ZnO in No. 186 by LDA => volume per atom 11.5 Å³/atom
TaSnSe2 in P-6m2, -2.25% uniaxial strain along [1-100], other dimensions held by LDA => density of electronic states g(E) within roughly 0.2 eV on either side of the Fermi level 0.408 states/eV per atom, mean magnitude of the group velocity on the Fermi surface 5.084 10⁵ m/s